Simulation summary

## α-cristobalite SiO2(101) with 4.9 single silanols per nm², reaction O-Zr(C5H5)(NMe2)2* + H2O + H2O → O-Zr(C5H5)(NMe2)(OH)* + HNMe2 + H2O (co-reactant's ligand exchange; following O-H* + ZrCp(NMe2)3 → O-Zr(C5H5)(NMe2)2* + HNMe2; the grafted Zr is bonded to one O of the surface), 1.63 nm² cell
transition-state theory on RPBE//r2SCAN+rVV10 results
remark: r2SCAN+rVV10 missed its lab check on barriers; a higher saddle may lie on the way; the products lie above the transition state
log10(k/s⁻¹) from the adsorbed state at 100 °C: 0.9
log10(k/s⁻¹) from the adsorbed state at 200 °C: 3.5
log10(k/s⁻¹) from the adsorbed state at 300 °C: 5.2
log10(k/s⁻¹) from the adsorbed state at 400 °C: 6.4

## wurtzite AlN with 8.33% Gd on the cation sublattice, (0001) film at 0% biaxial strain, one quasi-random Al44Gd4N48 cell, uniform polarization reversal through the layered hexagonal structure
r2SCAN+rVV10 results
P_s = ΔP/2 along the c axis: 127.3 μC/cm2
average anion displacement during polarization switching, measured against the cations: 1.169 angstrom
effective charge of an anion over its travel: -2.98 e

## gas-phase electron–PO₂F collision process yielding the POF⁺ fragment ion, a neutral O atom and 2 free electrons
CCSD(T)//ωB97X-D3(BJ) results
remark: not checked against measurements
thermochemical threshold at 0 K: 16.60 eV

## monoclinic hafnium oxide (P2₁/c, monoclinic), N_O-F_O, in its lowest form at each charge
r2SCAN results
remark: not checked against measurements
P_min (q = 0), lowest principal value of the elastic dipole tensor P_ij (P > 0 for expansion): 0.1 eV
intermediate eigenvalue of the elastic dipole tensor in charge state 0 (positive for lattice expansion): 2.1 eV
highest principal component of the elastic dipole tensor, P_max (charge state 0, positive for expansion of the host): 5.1 eV

## InGaZnO₄ (IGZO) (P2/m, monoclinic), V_O-Si_Ga, with its cations ordered, on the O site with 2 Ga + 2 Zn neighbours at a mean 1.99 Å, net spin 1 μB at charge +2 and 0 μB at charge +1, in a metastable form at charge +2
DD-r2SCAN results
remark: one charge is never the lowest (negative U); the pair isn't bound at some charges
mass-weighted structural difference ΔQ = (Σ m_i ΔR_i²)^½ between charge states +2 and +1: 5.13 amu^½ Å
largest atom displacement on changing charge state, +2/+1: 0.32 angstrom

## amorphous HfO₂/amorphous InGaZnO₄ heterostructure, In atom (bonded to 5 O at 2.06 to 2.24 Å; 2.6 Å from the defect's centre; 4.1 Å into the amorphous InGaZnO4 from the interface) at an O vacancy (charge +2; 6.5 Å into the amorphous InGaZnO4 from the interface) in a stack
HSE06 results
remark: one small model of the interface
ground-state IAO charge of In: 1.24 e

## gas-phase ion-pair formation e⁻ + GeEt → Ge⁻ + C2H5⁺ + e⁻
r2SCAN-D4//ωB97X-D3(BJ) results
remark: not checked against measurements
thermochemical threshold at 0 K: 9.15 eV

## Si (Fd-3m), ordered alloy with Ge on 1 of 8 Si sites, neutral Si7Ge cell of symmetry P-43m, in tension along [111], other stresses relaxed
HSE06 on r2SCAN geometries results
remark: not checked against measurements; a rough estimate, from a coarse k-mesh; earlier instabilities weren't tested
ideal tensile strength (ITS) estimate at the critical strain from r2SCAN: 21.6 GPa

## P42/nmc tetragonal Hf₀.₅Zr₀.₅O₂ containing 12.5% lutetium and 12.5% tantalum on the metal sites, stress-free, one quasi-random Hf12Zr12Lu4Ta4O64 cell
HSE06 on r2SCAN+rVV10 geometries results
remark: the same calculation in r2SCAN+rVV10 missed its lab check
energy above the polar orthorhombic phase (Pca2_1): 17.1 meV per formula unit

## Cu (copper) (Fm-3m, cubic), interstitial H paired with Ti substituting for Cu, 108-site supercell, 1.87 Å apart, sharing 3 host neighbours, H beside 3 Cu
r2SCAN results
remark: not checked against measurements
binding energy of the complex (positive if association is favoured): -0.024 eV

## the reaction CH3C(C)C(CH3)O* + O* → CH3C(C)C(CH2)O* + OH* on Ru(0001)
harmonic transition-state theory on RPBE//rev-vdW-DF2 results
remark: the barrier may be too low, as DFT didn't follow the whole path
200 °C forward rate constant per site at unit coverages, log10(k/s⁻¹): -2.3
300 °C forward rate constant per site at unit coverages, log10(k/s⁻¹): 0.2
400 °C forward rate constant per site at unit coverages, log10(k/s⁻¹): 2.0
lg(k_rev/s⁻¹) at 300 °C, site-normalised, unit coverages: 7.4

## organosilicate glass (SiCOH) with two methyl groups to three Si (modelled as Si27C18O45H54), reaction Si-O + HBr → Si-Br + H-O of one molecule with one Si-O bond, at one 1.62 Å bond picked as typical, with the attacked Si bonded to 3 O and 1 C, and the leaving O to 2 Si at an angle of 150° to the bond
r2SCAN+rVV10 results
remark: this method missed its lab check on reaction energies; the glass is a bond-switching model
Δ_rE relative to the infinitely separated molecule and glass, negative if exoergic: 0.60 eV

## WCp2H2 adsorbed on hydroxylated α-Al2O3(0001), with 15.3 bridging OH per nm², coverage 0.73 per nm², intact
r2SCAN+rVV10 results
shortest nonbonded W···H distance between adsorbate W and surface H: 2.81 angstrom

## GaN (gallium nitride), Fᵢ-Sn_Ga, charge 0, atom: F with 5 Ga at 2.00 to 2.60 Å, 1 Sn at 2.04 Å and 6 N at 2.30 to 2.48 Å, part of the defect
r2SCAN ΔSCF results
remark: such values missed their lab check, which had only other elements
ΔE_B(F 1s) relative to F_N (q = +2): -2.68 eV
initial-state contribution to the F 1s core-level shift relative to substitutional F on the N site in charge state +2: -3.28 eV
core-hole screening contribution to the F 1s binding-energy shift with respect to substitutional F_N with charge +2: 0.60 eV

## interstitial C defect in the near-interface region of a SiO₂/4H-SiC(1-100) stack, 0.1 Å into the amorphous SiO2 from interface 1, bonded to 1 C + 1 O + 1 Si at charge +2, bonded to 1 C + 3 Si at charge -2
HSE06 results
remark: one site in one model; a metastable level; includes a wider rearrangement of the stack; this method missed its lab check; includes rebonding
optical transition level for charge +1 → 0 above E_V of 4H-SiC: 2.17 eV
reorganisation energy released in charge state 0 after vertical charge transition from +1: 1.33 eV
mass-weighted atomic displacement on charge capture or emission, ΔQ (+1/0): 14.3 amu^½ Å

## V_O in a-In-Ga-Zn-O (In:Ga:Zn = 1:1:4), mean over O sites bonded to 3 In + 1 Zn
r2SCAN results
remark: a learned potential made the glass; not checked against measurements
energy referenced to the average over O sites, charge +2: -0.29 eV